First-principles data

Q: What does SevenNet-0+D3(BJ) (machine-learned potential) give for a sheet of Bi2InSbS2Te4 [Pm] (3 layers)?
A: The cleavage energy is 0.41 J/m2.

Q: What does SevenNet-l3i5 (machine-learned potential) give for the (010) surface of monoclinic RuCo5Ni [Cm] (3.8-Å-thick slab)?
A: The surface energy is 2.45 J/m2.